## Co5TaSc2B2 in P4/mbm
r2SCAN results
volumetric mass density: 8.31 g/cm³
energy relative to competing phases: 27 meV atom⁻¹
cohesive energy of the solid: 5.63 eV atom⁻¹
N(E_F): 0.30 per eV per atom

## CdGaAlTe4 in I-4
HSE06+D3 results
magnetic moment per atom: 0.00 μB/atom

## Sn11PdBa4O16 in Pm
r2SCAN results
highest magnetic moment on any atom: 0.96 Bohr magnetons
magnetisation μ_0M: 0.00 T
energy by which FM order is favored over the best competing order: -18 meV per magnetic atom

## ordered ScSe0.8S0.2 in I4/m
r2SCAN+rVV10 results
modulus of rigidity (G): 50 GPa
Young's modulus: 127 GPa